Simulation summary

formula & space group & theory & formation energy [eV per atom] \\
\hline
Ba$_2$SbO$_2$SI & P2$_1$/m & r²SCAN+rVV10 & -2.22 \\